Calculated properties

formula	space group	case	theory	remark	energy of the lowest-lying plasmon mode for the most conducting or the mean polarization [eV]
TaVC₂	R3̄m	wavelength: 633, thickness: 10	PBEsol, for the best-conducting or the mean polarisation	above a zero of ε1 at 1.74 eV that is too damped to count	23.38
PbMo₂O₆	P4/mmm	-	r2SCAN, for the best-conducting or the mean polarisation	-	1.93
Sc₂PdPt	P4/mmm	-	r2SCAN, for the best-conducting or the mean polarisation	above a zero of ε1 at 2.63 eV that is too damped to count	11.14
Chevrel-phase YMo₆Se₈	-	-	r2SCAN, for the best-conducting or the mean polarisation	above a zero of ε1 at 0.45 eV that is too damped to count	21.32
SrSn₄As₅	R3̄m	-	r2SCAN, for the best-conducting or the mean polarisation	-	15.32
BaTl₆	R3̄m	-	r2SCAN, for the best-conducting or the mean polarisation	-	9.70
YAu₂Sn	Fm3̄m	wavelength: 633, thickness: 10	PBE, for the best-conducting or the mean polarisation	-	12.24
RaAu	Pm3̄m	wavelength: 633, thickness: 10	PBEsol, for the best-conducting or the mean polarisation	above a zero of ε1 at 2.46 eV that is too damped to count	8.55
LiZnGa	P6̄m2	wavelength: 300, thickness: 10	PBEsol, for the best-conducting or the mean polarisation	-	12.39
RbNi3Se4	P6/mmm	-	r2SCAN, for the best-conducting or the mean polarisation	-	0.75
HfVSb	I4/mmm	-	r2SCAN, for the best-conducting or the mean polarisation	-	18.54
ThSn2	Cmcm	-	r2SCAN+rVV10, for the best-conducting or the mean polarisation	-	14.09